Calculations on the bound O–vacancy pair, with the vacancy on the C site, in titanium silicon carbide (space group P63/mmc) (O coordinated by 6 Ti) with r2SCAN meta-GGA yield a d_min(O-Ti) of 2.11 angstrom and an O–vacancy distance (vacancy on the nearest ideal C site) of 0.02 angstrom.
With HSE06 on r2SCAN geometries, we obtain for an In atom (bonded to 6 O at 2.05 to 2.36 Å) in amorphous-phase In2O3 (sample 6, generated by quenching, no defect introduced) (remark: such values missed their lab check, which had only other elements; a learned potential made the glass) a quadrupole coupling constant C_Q of ¹¹⁵In of 222 MHz.